Task: estimate the r²SCAN+rVV10 result for the Se8S(310) surface (No. 5).
Answer: surface energy 0.2 J/m2

Q: What does r²SCAN+rVV10 give for Zr2Nb2C3Cl2 (No. 164)?
A: The volume is 15 Å3/atom.

Q: What does DFT-r2SCAN give for the LiLa2Mg16(12-32) surface (No. 160)?
A: The surface energy is 0.9 J/m2.

Q: What does DFT-r2SCAN give for lead metagermanate (No. 36) (temperature: 300)?
A: The κ_L,c(300 K) from DFT (r2SCAN) + phonon BTE is 1.65 W/(m·K).